First-principles data

Q: What does DFT-PBEsol give for CrNb3S6 (space group P6322) (no spin) (remark: doubtful)?
A: The density of states within about 0.4 eV of the Fermi level is 0.513 states/eV per atom and the energy relative to the ferromagnetic start is 397.2 meV per Cr atom.

Task: estimate the rev-vdW-DF2 result for Ti2WMoTe8 (space group P-6m2).
Answer: density of states within about 0.4 eV of the Fermi level 0.422 states/eV per atom

Task: estimate the DFT-r2SCAN result for cubic lithium aluminum iron selenide (LiAlFe4Se8) (space group F-43m) (with the lattice vectors of LiAlCo4Se8).
Answer: density of states within about 0.4 eV of the Fermi level 0.563 states/eV per atom, spin polarisation near the Fermi level 6.94 % and largest spin moment on one atom 2.554 μB

Q: What does DFT-PBE give for tetragonal Nb-Mo-Ru compound Nb2MoRu9 (space group P4/mmm) (-4.5% (110) biaxial strain)?
A: The density of states within about 0.4 eV of the Fermi level is 1.003 states/eV per atom, the energy relative to the unstrained cell is 114.3 meV/atom and the mean in-plane stress, positive in tension is -28.60 GPa.

Task: estimate the rev-vdW-DF2 result for monoclinic ordered TiSe0.75Te1.25 (space group Pm).
Answer: density of states within about 0.4 eV of the Fermi level 0.439 states/eV per atom

Task: estimate the DFT-r2SCAN result for rhombohedral In2ZnP2I2 (space group R3m).
Answer: density of states within about 0.4 eV of the Fermi level 0.313 states/eV per atom

Task: estimate the rSCAN result for monoclinic zirconium niobium nitride (Zr7NbN8) (space group C2/m) (with the lattice vectors of Ti7NbN8).
Answer: density of states within about 0.4 eV of the Fermi level 0.271 states/eV per atom

Q: What does GFN1-xTB (tight binding) give for orthorhombic molybdenum tin selenide (Mo3SnSe8) (space group Pmm2) (remark: doubtful: it relaxed to a cell whose proportions differ from the given one's by over 8%)?
A: The density of states within about 0.4 eV of the Fermi level is 0.309 states/eV per atom.

Q: What does DFT-r2SCAN give for orthorhombic SbBN2 (space group Amm2)?
A: The density of states within about 0.4 eV of the Fermi level is 0.363 states/eV per atom.

Task: estimate the DFT-PBE result for ZrNbRu2Si2 (space group Pm) (-2% uniaxial strain along [100]).
Answer: density of states within about 0.4 eV of the Fermi level 0.605 states/eV per atom, energy relative to the unstrained cell 4.179 meV/atom and uniaxial stress, positive in tension -4.318 GPa

Task: estimate the DFT-PBEsol result for orthorhombic ordered Ta0.25Nb0.75O2 (space group Pmmm) (+1% (001) biaxial strain).
Answer: density of states within about 0.4 eV of the Fermi level 0.482 states/eV per atom, energy relative to the unstrained cell 3.890 meV/atom and mean in-plane stress, positive in tension 5.669 GPa

Task: estimate the DFT-PBE result for monoclinic ZnFeAsCl (space group Cm) (+2.4% (001) biaxial strain) (remark: doubtful).
Answer: density of states within about 0.4 eV of the Fermi level 0.729 states/eV per atom

Q: What does r2SCAN+SOC give for monoclinic Al2In4Sb2PN3 (space group Pm) (remark: doubtful)?
A: The density of states within about 0.4 eV of the Fermi level is 0.130 states/eV per atom.

Q: What does DFT-r2SCAN give for HfZrAlN3 (space group P3m1) (on the lattice of HfZrCrN3)?
A: The density of states within about 0.4 eV of the Fermi level is 0.182 states/eV per atom.

Q: What does DFT (LDA) give for tetragonal Fe (space group I4/mmm) (-0.8% [100] uniaxial strain)?
A: The density of states within about 0.4 eV of the Fermi level is 1.274 states/eV per atom, the largest spin moment on one atom is 1.414 μB, the energy relative to the unstrained cell is 0.803 meV/atom and the uniaxial stress, positive in tension is -4.738 GPa.
In the lab, unstrained Fe (γ, Fm-3m) shows an ordered moment of 0.7 μB (for Fe, neutron diffraction).

Q: What does DFT-PBE give for monoclinic hafnium zirconium nitride (HfZr5N6) (space group C2/m)?
A: The density of states within about 0.4 eV of the Fermi level is 0.331 states/eV per atom.

Q: What does DFT-r2SCAN give for orthorhombic tantalum niobium molybdenum phosphide (TaNbMoP3) (space group Amm2)?
A: The density of states within about 0.4 eV of the Fermi level is 0.345 states/eV per atom.

Task: estimate the DFT-PBE result for inverse spinel Fe3O4.
Answer: density of states within about 0.4 eV of the Fermi level 0.495 states/eV per atom and largest spin moment on one atom 3.560 μB
In the lab, it shows an ordered moment of 3.82 μB (for Fe, A site, polarized neutron diffraction).

Task: estimate the DFT (LDA) result for Pt3Co5Si8 (space group Cm).
Answer: density of states within about 0.4 eV of the Fermi level 0.310 states/eV per atom

Task: estimate the DFT-PBEsol result for orthorhombic ordered W0.5Mo0.5S3 (space group Pmma) (remark: doubtful: it relaxed to a cell whose proportions differ from the given one's by over 8%).
Answer: density of states within about 0.4 eV of the Fermi level 0.297 states/eV per atom

Task: estimate the DFT-r2SCAN result for Ta4InTe4Se4 (space group F-43m) (remark: doubtful).
Answer: density of states within about 0.4 eV of the Fermi level 0.408 states/eV per atom

Q: What does PW91 give for tetragonal Ir-Sn compound Ir5Sn7 (space group I4mm) (+1.5% [001] uniaxial strain) (remark: doubtful)?
A: The density of states within about 0.4 eV of the Fermi level is 0.375 states/eV per atom.

Task: estimate the DFT (LDA) result for hexagonal sodium lithium selenide (Na5LiSe6) (space group P-62m) (-0.8% [001] uniaxial strain).
Answer: density of states within about 0.4 eV of the Fermi level 0.315 states/eV per atom

Task: estimate the LAK result for hexagonal ordered Pd2Ge0.75Si0.25 (space group P-6m2) (with the lattice vectors of Ni8Ge3Si).
Answer: density of states within about 0.4 eV of the Fermi level 0.289 states/eV per atom

Q: What does DFT-PBEsol give for monoclinic Ni-Pt-Ag-Cu compound NiPtAg6Cu8 (space group Pm) (+2.4% (010) biaxial strain)?
A: The density of states within about 0.4 eV of the Fermi level is 0.407 states/eV per atom and the mean in-plane stress, positive in tension is 5.616 GPa.

Q: What does DFT (LDA) give for orthorhombic palladium sulfide (PdS2) (space group Pbca) (remark: doubtful)?
A: The density of states within about 0.4 eV of the Fermi level is 0.225 states/eV per atom.

Q: What does DFT-r2SCAN give for Nb3CN2 (space group C2/m)?
A: The density of states within about 0.4 eV of the Fermi level is 0.354 states/eV per atom.

Task: estimate the DFT-PBE result for orthorhombic Nb7HfC2N6 (space group Pmm2) (pressure: 15 GPa).
Answer: density of states within about 0.4 eV of the Fermi level 0.416 states/eV per atom

Q: What does DFT-PBEsol give for Sb2Sc5N7 (space group I-4m2)?
A: The density of states within about 0.4 eV of the Fermi level is 0.278 states/eV per atom.

Q: What does DFT-PBEsol give for orthorhombic lithium niobium oxide (LiNb2O5) (space group Pnma) (with the lattice vectors of LiV2O5) (remark: doubtful: a missing or small moment may come from starting with too little spin, or none)?
A: The density of states within about 0.4 eV of the Fermi level is 0.305 states/eV per atom.

Q: What does DFT-PBE give for trigonal ordered W0.75Mo0.25B2 (space group P3m1) (applied [11-20]–[1-100] shear of +1.12%)?
A: The density of states within about 0.4 eV of the Fermi level is 0.284 states/eV per atom, the energy relative to the unstrained cell is 0.814 meV/atom and the shear stress is 2.541 GPa.

Task: estimate the DFT (LDA) result for Ti3Fe6Sn2C (space group P-3m1).
Answer: density of states within about 0.4 eV of the Fermi level 0.624 states/eV per atom